crystal; symmetry; system; method; result
LaYInGa; -; (110) slab, roughly 8 Å in thickness, outermost In sites occupied by Pb; PBEsol; "mean distance to the nearest neighbour 3.141 Å; height between the outermost atoms 6.182 Å; distance from a replaced site to the nearest atom of the rest of the film 3.162 Å"
tetragonal CaFeSn₃; I4mm; (100) face, film thickness 7.1 Å; PBEsol; "mean distance to the nearest neighbour 2.669 Å; distance between the film's outermost nuclei 5.017 Å; shortest distance between two atoms 2.473 Å"
HgPtCl6; C2/m; sheet, 1 layer; HSE06+D3; "mean distance to the nearest neighbour 2.351 Å; height between the outermost atoms 3.255 Å; lattice constant a 7.360 Å; lattice constant b 10.41 Å"
rock-salt SnAs; Fm-3m; (110) surface, 16.2 Å film; r2SCAN; "mean distance to the nearest neighbour 2.767 Å; distance between the film's outermost nuclei 14.53 Å; shortest distance between two atoms 2.730 Å"